Calculated properties

Sc4RuFe (I422), at 4 GPa by PET-OMat-S (machine-learned potential) → C$_{44}$ 13.56 GPa, Poisson's ratio (Hill) 0.382, longitudinal sound velocity v$_l$ (polycrystalline) 5.113 km s⁻¹, transverse sound velocity v$_t$ of the polycrystalline aggregate 2.231 km s⁻¹, Θ$_D$ (elastic) 283.4 K
Y$_4$SeTe$_2$ (R$\bar{3}$m, rhombohedral) by MACE-MPA-0 (machine-learned potential) → C$_{44}$ 41.27 GPa, Poisson's ratio (Hill) 0.267, longitudinal sound velocity v$_l$ (polycrystalline) 4.055 km s⁻¹, transverse sound velocity v$_t$ of the polycrystalline aggregate 2.288 km s⁻¹, Θ$_D$ (elastic) 246.7 K
CaS$_2$C$_2$O$_6$Br$_6$ (R$\bar{3}$, rhombohedral) by SevenNet-0+D3(BJ) (machine-learned potential) → C$_{44}$ 2.02 GPa, Poisson's ratio (Hill) 0.351
MoCu$_5$ (P$\bar{6}$2m, hexagonal) by SevenNet-l3i5 (machine-learned potential) → C$_{44}$ 35.50 GPa, Poisson's ratio (Hill) 0.386, longitudinal sound velocity v$_l$ (polycrystalline) 4.961 km s⁻¹, transverse sound velocity v$_t$ of the polycrystalline aggregate 2.138 km s⁻¹, Θ$_D$ (elastic) 309.3 K
ordered Sr$_{0.25}$Ca$_{0.75}$Po (Pm$\bar{3}$m, cubic) by r2SCAN meta-GGA → C$_{44}$ 16.57 GPa, Poisson's ratio (Hill) 0.236, longitudinal sound velocity v$_l$ (polycrystalline) 3.267 km s⁻¹, transverse sound velocity v$_t$ of the polycrystalline aggregate 1.920 km s⁻¹, Θ$_D$ (elastic) 191.1 K
Rb$_2$Sn$_2$SbBi (P3m1, trigonal) by SevenNet-l3i5 (machine-learned potential) → C$_{44}$ 5.56 GPa, Poisson's ratio (Hill) 0.292, longitudinal sound velocity v$_l$ (polycrystalline) 1.983 km s⁻¹, transverse sound velocity v$_t$ of the polycrystalline aggregate 1.074 km s⁻¹, Θ$_D$ (elastic) 102.6 K
WNi8 (I4/mmm) by MEAM (force field) → C$_{44}$ 141.6 GPa, Poisson's ratio (Hill) 0.315, longitudinal sound velocity v$_l$ (polycrystalline) 5.854 km s⁻¹, transverse sound velocity v$_t$ of the polycrystalline aggregate 3.045 km s⁻¹, Θ$_D$ (elastic) 451.6 K
Zr$_2$CrIr$_2$CuGa$_2$ (P$\bar{4}$m2, tetragonal) by MACE-MPA-0 (machine-learned potential) → C$_{44}$ 10.07 GPa, Poisson's ratio (Hill) 0.437, longitudinal sound velocity v$_l$ (polycrystalline) 4.363 km s⁻¹, transverse sound velocity v$_t$ of the polycrystalline aggregate 1.464 km s⁻¹, Θ$_D$ (elastic) 197.1 K